DFT results

compound  symmetry  system  theory  remark  result
bare Si(001)-2×1 surface  -  reaction SiHCl(g) → SiHCl* (addition to dangling bonds; the Si atom bridges the two sites) at neighbouring atoms of two dimers in one row (bare Si and bare Si), surface supercell of 2.36 nm²  r2SCAN+rVV10  not checked against measurements; a state with two lone dangling bonds may have a lower, spin-polarized form  product energy referenced to the separated reactants -3.34 eV
In2 Li1 Pt1  Fm-3m, No. 225  -  r2SCAN + Boltzmann transport with electron-phonon scattering  this method missed its lab check  resistivity due to electron-phonon scattering at 295 K 8.94 μΩ cm; carrier mean free path of the electrons at 295 K, as the ρλ product over the electron-phonon resistivity 13.3 nm
SiPh(OMe)3 adsorbed on bare β-Mo2N(001)  -  molecular adsorption, coverage 0.69 nm⁻²  rev-vdW-DF2  the surface is metastable, as it has a lower form  shortest C_ads–Mo_surf bond distance 2.21 Å
Pca2₁ ZrO2 with 3.12% Zn on cation sites, compensated by vacancies on 1.56% of O sites  -  (111) film, in-plane biaxial strain 0%, a single quasi-random Zr31ZnO63 configuration  DFT (LDA)  not checked against measurements  average low-frequency dielectric constant at constant strain 24.8; out-of-plane static dielectric constant at fixed strain 25.0; ⟨ε∞⟩ 5.45; ε11^S (static, a = long axis) 21.1; static dielectric constant along b at fixed strain 26.4; clamped static relative permittivity along the polar axis c 26.9
glassy In2O3  -  O atom (bonded to 4 In at 2.08 to 2.27 Å), melt-quench model no. 4, without defects  HSE06 on r2SCAN geometries  such values missed their lab check; a learned potential made the glass  NQCC C_Q for ¹⁷O -3.07 MHz
Mg_Ni in δ-Ni2Si(100) (Ni-terminated, 0.7 Å below the surface)  -  lattice constants ordered b < a < c, magnesium displaced from the site upon relaxation  BEEF-vdW on rescaled rev-vdW-DF2 geometries  the same calculation in rev-vdW-DF2 missed its lab check on pure metals; the clean slab may be magnetic  Mg_Ni defect formation energy (μ_Mg from solid Mg, μ_Ni from ferromagnetic bulk Ni) 0.23 eV
Pd4/Ta(110)  -  putative global minimum, unreacted with the surface  DFT-PBEsol  the same calculation in r2SCAN+rVV10 missed its lab check  −E_form per atom of the adsorbed cluster, relative to isolated adatoms (positive = stable) 0.07 eV; dissociation energy for loss of one atom as an isolated adatom 0.13 eV; per-atom energy with the bulk metal as zero -1.00 eV; Eb/n relative to isolated gas-phase atoms (positive = bound) 5.44 eV; fragmentation energy into adsorbed clusters of 2 and 2 atoms 0.20 eV
normal Hf-O bond near the interface of a-HfO2 on a-InGa3Zn2O8  -  1.7 Å into the amorphous HfO2 from interface 1, total charge 0, reaction: Hf-O + H2 → Hf-H + H-O  r2SCAN+rVV10  one path at one site in one model; not checked against measurements  IS energy referenced to the separated reactants, neutral site and gas-phase H2 0.23 eV; ETS − E(site⁰) − E(H2, gas) 1.53 eV; energy of the reaction-path end point relative to the neutral site and H2 at infinite separation 0.87 eV
amorphous SiO2 with 4.1 OH per nm²  -  reaction O-H* + HfCp2Cl2 → O-Hf(C5H5)Cl2* + CpH (HfCp2Cl2 = dichlorobis(cyclopentadienyl)hafnium) at a full inhibitor layer of (dimethylamino)trimethylsilane (bound by SiMe3(NMe2) + H* → SiC3H9* + C2H7N; 2.8 per nm²), less one molecule per cell,, 1.45 nm² cell, gas at 10 Pa  transition-state theory on HSE06-D3(BJ)//r2SCAN+rVV10  not checked against measurements; one patch of a glass that a learned potential made; the slab has a lower form; with estimated vibrations  base-10 logarithm of the per-site net rate in s⁻¹ at 150 °C, assuming no competing reactions -17.6; base-10 logarithm of the per-site net rate in s⁻¹ at 250 °C, assuming no competing reactions -14.9; base-10 logarithm of the per-site net rate in s⁻¹ at 350 °C, assuming no competing reactions -13.0
amorphous In-Ga-Zn oxide (In:Ga:Zn = 5:1:3)  -  Ga atom (bonded to 4 O at 1.84 to 1.85 Å), defect-free, quenched sample 1  DFT (r2SCAN)  such values missed their lab check; a learned potential made the glass  ⁷¹Ga QCC (C_Q) 17.6 MHz; EFG tensor asymmetry 0.56
crystalline silicon (Fd-3m) with 9.2×10²⁰ cm⁻³ of gallium impurities occupying 1.85% of the lattice sites  -  without spin-orbit coupling, periodic arrangement of neutral dopant atoms, undoped bulk r2SCAN cell dimensions  LAK on r2SCAN geometries  not checked against measurements  distance of EF below the VB edge (undoped host, equal number of holes, jellium countercharge) 0.283 eV
4H-carborundum  -  Al-H pair (Al(Si)–H(i)), ground-state configuration in each charge state  DFT (r2SCAN)  the pair may not be bound; not checked against measurements  relaxation volume ΔV_rel of the -2 charge state, Fermi energy at the valence band edge 6.6 Å^3; Ω_rel for q = -2 with EF at the conduction-band minimum 5.9 Å^3; change in formation energy per unit tensile biaxial strain in the (001) plane for charge state -2 with the Fermi level at the valence band maximum -84 meV/%; strain derivative of the defect formation energy for uniaxial stress along [100] (tensile strain positive), charge state -2, EF at the VBM, minimum over defect orientations -39 meV/%; formation energy change per unit tensile strain under [100] uniaxial stress, highest value over orientations, q = -2, EF at the valence band maximum -31 meV/%
pristine TiN(100)  -  reaction ZnEt2 → ZnEt* + Et* (ZnEt2 = diethylzinc), 1.16 nm² supercell, gas pressure 10 Pa  transition-state theory on r2SCAN+rVV10  this method missed its lab check on sticking probabilities; with estimated vibrations  log10 A (s⁻¹), reaction from the adsorbed state, 250 °C 13.6; log10 of the first-order rate constant for reaction of the adsorbed species, in s⁻¹, at 250 °C 0.9
the gas-phase reaction Al(CH3)F2 → AlF + CH3F  -  -  r2SCAN+rVV10//PBE0-D3(BJ)  not checked against measurements  ΔH_rxn at 298 K 357.7 kJ/mol
amorphous TiO2 film surface with an areal OH density of 4.1/nm²  -  reaction Ru(chd)(CO)3 → Ru(chd)(CO)2* + CO (Ru(chd)(CO)3 = tricarbonyl(1,3-cyclohexadiene)ruthenium), supercell area of 1.46 nm²  rev-vdW-DF2//r2SCAN+rVV10  not checked against measurements; one patch of a glass that a learned potential made  ΔEr for forming the adsorbed products from the non-interacting reactants 0.52 eV; reaction energy from the separated reactants to the separated products 0.73 eV; byproduct desorption energy, E_des 0.20 eV
Au1 La1 Sb2  P4/nmm, No. 129  cell and coordinates from the r²SCAN meta-GGA  r2SCAN + Boltzmann transport with a constant relaxation time  this method missed its lab check on Hall coefficients for a constant mean free path; without dispersion, so weakly bound layers or chains may lie too far apart; the mean Hall coefficient's sign depends on the scattering that is assumed; so anisotropic that a polycrystal's value can lie far from the mean  low-field ordinary Hall constant at 295 K for a field applied along the a direction (positive if hole-like) -12.4 ×10⁻¹⁰ m³/C; low-field ordinary Hall coeff. (295 K, B ∥ c, n-type negative) 0.922 ×10⁻¹⁰ m³/C; ordinary Hall coefficient R0 in the weak-field limit at 295 K, averaged over directions (negative for electron-like carriers) -7.99 ×10⁻¹⁰ m³/C
oxygen vacancy complexed with 2 F in the vicinity of the interface of amorphous Al2O3 with bixbyite-type In2O3(001)  -  at a depth of 5.2 Å in amorphous Al2O3 from interface 1  HISS  one site in one model; shallow levels aren't counted  stable defect charge q over the entire band gap of bixbyite-type In2O3 0.00 e
cleavage of the WOCl4–AsH3 bond in gas-phase WOCl4(AsH3)  -  -  ωB97M-V//ωB97X-D3(BJ)  not checked against measurements  bond dissociation energy (BDE) at 0 K 0.32 eV
IGZO  R3m, No. 160  P on the Ga site (P(Ga)), ordered model, q = +2  DFT-PBEsol  its small supercell probably lowers the symmetry  radial distance R of the 3 nearest O atoms from P 1.62 Å; P–O bond-stretching force constant (3 nearest O neighbours) 16.4 eV/Å²; distance between P and its 4th closest O neighbour 1.75 Å; k_stretch(P–O) for the 4th nearest O 2.1 eV/Å²; distance between P and its 5th closest O neighbour 1.81 Å; k_stretch(P–O) for the 5th nearest O -0.4 eV/Å²
tetragonal strontium titanium trioxide  -  vacant Sr site (Va(Sr)), charge -1, spin 1/2, about C1 symmetry, nucleus: O with 2 Ti at 2.08 to 2.09 Å and 2 Sr at 2.72 to 2.78 Å, with the most spin  hybrid DFT (HSE06)  this charge is never the stable one; some of the distortion may be the host's own  principal component of A(¹⁷O) with the smallest absolute value 76.4 MHz; principal component of A(¹⁷O) with the second-largest magnitude 76.9 MHz; ¹⁷O principal hyperfine coupling constant (largest in magnitude) -291 MHz; core-polarisation term of the isotropic ¹⁷O HFCC 105 MHz
aqueous [Ga(H2O)6]³⁺ ion  -  singlet state, octahedral geometry  ωB97M-V/SMD//B3LYP-D4 with no outer waters  -  lowest Ga–O(H2O) WBI 0.40; max. WBI(Ga–OH2) 0.41
Y dopant on the Hf site at the 180° (100) domain wall in orthorhombic Pca2_1 HfO2  -  with the tetragonal pattern reversed and the polar layers in register, charge -1, defect at (0, 0, 0) of the non-polar parent's cell, one defect per 51 Å² of wall  r2SCAN+rVV10  not checked against measurements; uncorrected for its images' field, which can attract the wall  binding energy between defect and domain wall, Eb > 0 for attraction 0.146 eV; absolute value of the defect energy difference between the two domains 0.002 eV
the gas-phase dissociation InCl2(OPh) → InCl2 + OPh  -  -  ωB97M-V//ωB97X-D3(BJ)  not checked against measurements  bond dissociation energy (BDE) at 0 K 2.21 eV
gaseous Rh(C2H4)2(SiH3)  -  -  ωB97X-D3(BJ)  -  net dipole moment 2.03 D